Computed values

At the rev-vdW-DF2 level, surface-bound Mo(NH₂)(CO)₃ on (001)-oriented, Mo/N-terminated beta-phase Mo₂N shows a minimum bond length from adsorbed-species molybdenum to surface nitrogen of 2.26 Å, a shortest bond from adsorbate Mo to surface Mo of 2.67 Å, a minimum bond length from adsorbed-species carbon to surface molybdenum of 2.17 Å, a minimum bond length from adsorbed-species oxygen to surface molybdenum of 2.21 Å, a minimum bond length from adsorbed-species nitrogen to surface molybdenum of 2.19 Å and a length of the longest Mo-C bond within the adsorbed species of 2.08 Å.